Within DFT (LDA), tetragonal Cu4TlSe3 (P4/mmm) (-2% uniaxial strain along [001]) is found to have a cell volume per atom of 18 Å³ per atom.
orthorhombic SnMgO2 (Imma) (+1.5% uniaxial strain along [010]) was studied in r2SCAN+rVV10, where its calculated band gap equals 2.0 eV.
Within PBE+D3(BJ), monoclinic SnZrSe4 (P2/m) (on the lattice of TiSnSe4) is found to have an electronic density of states near the Fermi level (within about 0.2 eV) of 0.243 states/eV per atom.
A sheet of Zr2SSe2Te was studied in DFT-PBE (remark: doubtful), where its electronic density of states near the Fermi level (within about 0.2 eV) equals 0.126 states/eV per atom.
rhombohedral SnSiGe2 (R3m) (+2.4% uniaxial strain along [0001]) was studied in GFN1-xTB (tight binding), where its strain energy per atom equals 4.483 meV per atom and its uniaxial stress (tension positive) equals 2.220 GPa.
Within DFT-PBE, NiPt (P-3m1) is found to have a cell volume per atom of 14 Å³ per atom.
A sheet of BiOCl was studied in DFT-PBE, where its calculated minimum direct band gap equals 3.054 eV.
Experimentally, WS2 (hexagonal, P63/mmc) has a formation enthalpy of -259.4 kJ/mol (298 K). Within AM05, rhombohedral WS2 (R-3m) (remark: doubtful: it includes the strain energy of another functional's geometry) is found to have a heat of formation of -0.7 eV atom⁻¹.
Within DFT-PBEsol, rhombohedral AlCu7 (R-3m) is found to have a cell length a of 2.581 Å, a cell parameter along the c axis of 49.16 Å, a density of 8.287 g/cc, an average nearest-neighbor distance ⟨dNN⟩ of 2.526 Å, a smallest first-neighbour distance of copper of 2.517 Å and a maximum distance from Cu to its first-shell neighbors of 2.581 Å.
tetragonal TiZrO4 (I-4m2) (+2.4% uniaxial strain along [110]) was studied in DFT (LDA), where its strain energy per atom equals 2.965 meV per atom and its uniaxial stress (tension positive) equals 3.299 GPa.
Zn5Ge (R32) was studied in PET-OMat-S (machine-learned potential) (remark: doubtful: it relaxed to a cell whose proportions differ from the given one's by over 8%), where its heat of formation equals 0.1 eV atom⁻¹.
A sheet of SnO was studied in RPBE, where its E_vac − E_VBM equals 4.8 eV.